Simulation summary

We ran r²SCAN+U on La4NiAl3O12 (I4/mmm) and found that its largest sphere-integrated spin magnetic moment is 0.95 Bohr magnetons.
When CrTa2Te6 (C2/m, no. 12) is calculated with r²SCAN+rVV10, the largest sphere-integrated spin magnetic moment is 3.00 Bohr magnetons.